At the DFT (r2SCAN) level, Y3Cu4Ge4 in Immm (-1.5% [001] uniaxial strain) shows a longest distance from Cu to its first shell of neighbours of 2.592 Å and a mean transverse strain of 0.291 %. According to DFT (r2SCAN), Lu3CuO6 in P-1 has a longest distance from Cu to its first shell of neighbours of 1.879 Å. According to DFT (r2SCAN), RuNiCu in Imm2 has a longest distance from Cu to its first shell of neighbours of 2.622 Å. At the DFT-PBEsol level, CoPt2Cu3 in Pmmm (+0.5% biaxial strain in the (001) plane) shows a longest distance from Cu to its first shell of neighbours of 2.697 Å and a strain normal to the (001) plane of -0.424 %.